Calculated properties

a-HfO₂ (6.7 OH/nm²), reaction O-H* + Hf(NMe2)4 → O-Hf(NMe2)3* + HNMe2 (Hf(NMe2)4 = tetrakis(dimethylamido)hafnium) at a full inhibitor layer of 1,2-ethanedithiol (bound by ethanedithiol + OH* → C2H5S2* + H2O; 3.3 per nm²), supercell area of 1.19 nm² / rev-vdW-DF2//r2SCAN+rVV10 (remark: not checked against measurements; from a constrained structure, not a true saddle; one patch of a glass that a learned potential made) / apparent activation energy relative to the separated reactants: 1.01 eV / energy barrier with respect to the adsorbed state: 1.69 eV / increase in TS energy caused by the inhibitor, relative to the uninhibited surface, each at its best site: 2.67 eV
a-SiO₂ (4.1 OH/nm²), reaction [C2H3O2]* + Mo(MeCp)(CO)2(NO) → [C2H3O2]Mo(MeCp)(CO)(NO)* + CO (Mo(MeCp)(CO)2(NO) = dicarbonyl(methylcyclopentadienyl)(nitrosyl)molybdenum) at a full inhibitor layer of acetic acid (bound by AcOH + OH* → C2H3O2* + H2O; 3.4 per nm²), less one molecule per cell,, supercell area of 1.45 nm² / ωB97M-V//r2SCAN+rVV10 (remark: not checked against measurements; one patch of a glass that a learned potential made; the slab has a lower form) / final-state energy with products adsorbed, relative to reactants at infinite separation: 0.44 eV
bare W(110) surface, dimethylbis(methylcyclopentadienyl)hafnium adsorbed on a full inhibitor layer of acetic acid (bound by AcOH → C2H3O2* + ½ H2; 7.4 per nm²), less one molecule per cell,, surface cell area 1.48 nm², p = 10 Pa / transition-state theory on optB88-vdW//r2SCAN+rVV10 (remark: not checked against measurements; its electronic state is in doubt; with estimated vibrations) / log10(θ) at adsorption-desorption equilibrium for the intact molecule, 250 °C, reactions ignored: -9.5
bare TiN(100) slab, bis(ethylcyclopentadienyl)ruthenium adsorbed on a full inhibitor layer of (dimethylamino)dimethyl(octyl)silane (bound by SiMe2(nOct)(NMe2) → SiC12H28N* + ½ H2; 1.1 per nm²), less one molecule per cell,, surface cell area 1.78 nm², p = 10 Pa / transition-state theory on r2SCAN+rVV10 (remark: not checked against measurements; its electronic state is in doubt; with estimated vibrations) / log10(θ) at adsorption-desorption equilibrium for the intact molecule, 250 °C, reactions ignored: -2.8
amorphous Si3N4 with 4.3 NH2 and 4.3 NH per nm², reaction N-H* + Ni(dmap)2 → N-Ni(dmap)* + Hdmap (Ni(dmap)2 = bis(1-dimethylamino-2-propoxo)nickel), 2.33 nm² cell / r2SCAN+rVV10 (remark: this method missed its lab check on barriers; a lower, reacted state exists; a structure isn't fully relaxed; its edge-sharing tetrahedra may be unusually reactive; its electronic state is in doubt; one patch of a glass that a learned potential made; the slab has a lower form) / energy barrier with respect to the adsorbed state: 1.19 eV
bare Cu(110) surface, MoO2Cl2 adsorbed on a full inhibitor layer of (dimethylamino)trimethylsilane (bound by SiMe3(NMe2) → SiC5H14N* + ½ H2; 1.9 per nm²), supercell area of 1.08 nm² / transition-state theory on rev-vdW-DF2//r2SCAN+rVV10 (remark: not checked against measurements; with estimated vibrations) / activation energy for molecular desorption from the Arrhenius equation at 400 °C: 1.20 eV / log10(k_des/s⁻¹) for molecular desorption at 250 °C: 5.5 / log10(k_des/s⁻¹) for molecular desorption at 400 °C: 8.2 / log10(k_des/s⁻¹) for molecular desorption at 550 °C: 9.8
bare Ru(0001) surface, reaction HfCp2Me2 → C12H15Hf* + H* (by C-H scission; HfCp2Me2 = bis(cyclopentadienyl)dimethylhafnium) at a full inhibitor layer of bis(dimethylamino)dimethylsilane (bound by SiMe2(NMe2)2 → SiC6H17N2* + ½ H2; 1.9 per nm²), surface cell area 1.57 nm², p = 10 Pa / transition-state theory on rev-vdW-DF2//r2SCAN+rVV10 (remark: not checked against measurements; an unconfirmed saddle; assumes that the H is carried off; the inhibitors move aside, over an unknown barrier; with estimated vibrations) / log10 of the net turnover frequency in s⁻¹ at 150 °C, neglecting competing reactions: -13.6 / log10 of the net turnover frequency in s⁻¹ at 250 °C, neglecting competing reactions: -11.6 / log10 of the net turnover frequency in s⁻¹ at 350 °C, neglecting competing reactions: -10.3